* Hg2Cd2STe3 (P3m1), +1% biaxial strain in the (0001) plane, other dimensions held: Stillinger-Weber (force field) strain-induced change in total energy 2.167 meV per atom, average in-plane stress (σxx + σyy)/2 (tensile > 0) 1.085 GPa
* Ga2Sc3N5 (I-4m2), -3.6% biaxial strain in the (001) plane: PET-MAD-S 1.6+D3(BJ) (machine-learned potential) strain-induced change in total energy 21.39 meV per atom, average in-plane stress (σxx + σyy)/2 (tensile > 0) -7.719 GPa
* HgZn3Mg6S2Te8 (Cm), +2% biaxial strain in the (100) plane: PBEsol+D3 calculated band gap 1.1 eV
* Mn11VB2C2 (Amm2): DFT-PBE calculated k-mesh bandgap (can be wider than the actual bandgap, values under 0.1 eV given as 0) 0.00 eV